Task: estimate the r²SCAN result for EuScGe2O7 in No. 5.
Answer: site moments (Eu) 5.93 μB

Task: estimate the r²SCAN result for LaMgAgGa in No. 216.
Answer: absorption of a small sphere in water (400 to 700 nm) 17 μm²/μm³ and absorption of a small sphere in water (700 to 1350 nm) 4.1 μm²/μm³

Q: What does r²SCAN give for AgTa2F11 in No. 72?
A: The electron mass (along a) is 2.9 m_e, the electron mass (along b) is 5.6 m_e and the electron mass (along c) is 21 m_e.

Q: What does r2SCAN shifted to the HSE06 gap give for Li5PaSe5 in C2/m?
A: The refractive index at 589 nm (at 26° from a) is 2.57, the refractive index at 589 nm (at 46° from c) is 2.63 and the refractive index at 589 nm (along b) is 2.74.

Q: What does r2SCAN+U give for CaBi2MnO6 in No. 146?
A: The sizes of spin moments (with spin-orbit coupling, Mn) is 2.63 μB.

Q: What does r²SCAN give for Y2Th in No. 166?
A: The colour CIELAB (L*) is 85, the colour CIELAB (a*) is -2, the colour CIELAB (b*) is -3 and the colour CIELAB (C*) is 4.

Task: estimate the r²SCAN result for γ-brass Au9In4.
Answer: interband ε2 (0.5 eV) 105, interband ε2 (0.75 eV) 119, interband ε2 (1 eV) 81, interband ε2 (1.25 eV) 50, interband ε2 (1.5 eV) 35 and interband ε2 (2 eV) 18

Task: estimate the r²SCAN result for CuAl2(P2O7)2 in No. 14.
Answer: volume 11.9 Å³ per atom

Task: estimate the r2SCAN+rVV10 result for V(CN2)F in No. 63.
Answer: electron mass (along c) 1.4 m_e, electron mass (along a) 3.3 m_e and electron mass (along b) 7.6 m_e

Task: estimate the r²SCAN result for BaCuZn2 in No. 160.
Answer: unscreened plasma energy of free electrons 5.15 eV, least unscreened plasma energy over polarisations 2.84 eV, lowest plasmon 9.44 eV, plasmonic quality −ε1/ε2 at 633 nm 1.1, sunlight absorbed by an opaque piece 36 % and daylight through a 10 nm film 49 %

Task: estimate the r2SCAN+U result for Mg30ZnMnO32 in P4/mmm.
Answer: formation energy -2.96 eV per atom

Q: What does r²SCAN give for Ca4SnS5 in No. 79?
A: The mean Bader charge (Ca) is 1.52 e, the mean Bader charge (Sn) is 1.05 e and the mean Bader charge (S) is -1.43 e.